Simulation summary

At the GGA-PBE level, a 2D sheet of Sn₃ZrSe₈ shows an average nearest-neighbour interatomic distance of 2.728 Å, a thickness excluding van der Waals radii of 3.211 Å, an a-axis length of 7.706 Å and a mean Sn–neighbor distance (6 nearest neighbors) of 2.745 Å.

According to MACE-MPA-0 (machine-learned potential), Co2AgCu2 (C2/m) has a mean atomic volume of 13 Å^3/atom.

At the GGA-PBE level, zinc-blende germanium carbide (F-43m) shows a calculated E_gap of 1.7 eV.

According to GGA-PBE, scheelite-type calcium selenate(001) (5.8 Å film) has a CBM depth below vacuum of 4.4 eV.